First-principles data

Crystal & Symmetry & Case & Method & Remark & Formation energy [eV per atom] \\
\hline
In3Sb2As & I4/mmm, No. 139 & - & r2SCAN & - & -0.06 \\
Sc2ZnCoGa4 & Amm2, No. 38 & - & r2SCAN & - & -0.51 \\
TiCr2Ag9 & P4/mmm, No. 123 & - & AM05 & doubtful: it includes the strain energy of another functional's geometry & 0.29 \\
Ta4VTi5 & P4/mmm & - & r2SCAN & - & 0.14 \\
Ir3Ag4Cu & P2/m, No. 10 & - & r2SCAN & - & 0.43 \\
Ni6In & R-3, No. 148 & - & r2SCAN & - & 0.14 \\
TaIr3O8 & R-3, No. 148 & - & r2SCAN & - & -1.40 \\
La3FeGaS7 & P6_3, No. 173 & FM spin arrangement & PBEsol & - & -1.62 \\
MnGa2SbO8 & Cmmm, No. 65 & - & PBEsol & - & -1.61 \\
Fe5GaSi2 & I4/mmm, No. 139 & - & LDA & - & -0.45 \\
NaBaAs & P-62m & - & PBEsol & - & -0.86 \\
In4AlP5 & I-4m2 & - & PBEsol & - & -0.27 \\
Ti4O4TeS3 & I4mm, No. 107 & - & r2SCAN+D3(BJ) & - & -2.20 \\
LaZn3Al & I4mm, No. 107 & - & LDA & - & -0.37 \\
GaAl4As4Sb & I-4m2, No. 119 & - & vdW-DF3-opt1 & - & -0.38 \\
Ba2AgGa2O6 & C2/m, No. 12 & - & r2SCAN & - & -2.08 \\
MnRuFeAl & F-43m, No. 216 & - & LDA & not the ground state & -0.23 \\
BiNi8CuSn2 & P3m1, No. 156 & - & SCAN+rVV10 & doubtful: it includes the strain energy of another functional's geometry & 0.05 \\
MgZrBi & P4/nmm, No. 129 & - & HSE06 & doubtful: it includes the strain energy of another functional's geometry & -0.46 \\
HfCoNi4 & F-43m, No. 216 & - & RPA@PBEsol & doubtful: it includes the strain energy of another functional's geometry & -0.26 \\
Ca4La4Sb3As & Amm2, No. 38 & - & HSE06 & doubtful: it includes the strain energy of another functional's geometry & -0.98 \\
HfRh5Ni2 & I4/mmm, No. 139 & - & PET-OMat-S (machine-learned potential) & - & -0.32 \\
TaWRhNi5 & Amm2, No. 38 & - & r2SCAN+rVV10 & - & -0.22 \\
Ba2CaAs2 & Ibam & - & PET-OMAD-S (machine-learned potential) & - & -1.11 \\
Cs2AgIrCl6 & Fm-3m, No. 225 & - & AM05 & doubtful: it includes the strain energy of another functional's geometry & -1.03 \\
Ni2Se3S & C2/m & C2/m order with 29% unlike pairs & LDA & doubtful: it includes the strain energy of another functional's geometry & -0.34 \\
Ta3NbRu2 & P-1 & - & OFR2 & doubtful: it includes the strain energy of another functional's geometry & -0.26 \\
HgZn4S3Se2 & Imm2, No. 44 & - & WC & doubtful: it includes the strain energy of another functional's geometry & -0.63 \\
CaZn2Si2 & I4/mmm & - & revTPSS & doubtful: it includes the strain energy of another functional's geometry & -0.31 \\
Ag2SnS2Te & Cmc2_1, No. 36 & - & MACE-MPA-0 (machine-learned potential) & - & -0.21 \\
CsIH6 & R-3m, No. 166 & - & MS1 & - & 0.65 \\
LaCu2Si & Cmcm, No. 63 & - & PBEsol & - & -0.38 \\